formula; symmetry; functional; formation energy [eV atom⁻¹]; experiment
Sn3GeO4; R3, rhombohedral; r²SCAN+rVV10; -1.34; -
Ac4Si3; I-43d, cubic; DFT-r2SCAN; -0.65; -
Ti2GaB2; P-6m2, hexagonal; DFT-r2SCAN; -0.86; -
RaHg; Cmcm, orthorhombic; DFT-r2SCAN; -0.49; -
Ca2(O2)Cl2; C2/m; r²SCAN+rVV10; -2.49; -
Mg6ZnC3; Ia-3, cubic; DFT-r2SCAN; 0.45; -
Cu3HfO4; C2/m, monoclinic; DFT-r2SCAN; -1.71; -
monoclinic silicon arsenide; C2/m, monoclinic; r²SCAN+rVV10; -0.11; -
Cu3O2; Cmmm, orthorhombic; DFT-HSE06; -0.57; -
Rb3Ta3O6(BO3)2; P-62m, hexagonal; DFT-r2SCAN; -2.85; -
MgZr2N3; Cmmm, orthorhombic; DFT-r2SCAN; -1.74; -
Sn3As2Te; P-3m1, trigonal; r²SCAN+rVV10; -0.12; -
MgWMo2N6; R3m; DFT-r2SCAN; -0.67; -
Nb3W; Cmme, orthorhombic; DFT-r2SCAN; 0.00; -
Gd2W2O9; P2_1/c, monoclinic; DFT-r2SCAN; -2.98; formation enthalpy = -3795 kJ/mol (298 K)
barium trisulfide; P-42_1m, tetragonal; DFT-r2SCAN; -1.28; -